DFT results

| Compound | Symmetry | Theory | Volume [Å³ per atom] |
|---|---|---|---|
| ordered Hf0.5Zr0.5O2 | Pc | DFT-PBE | 11.8 |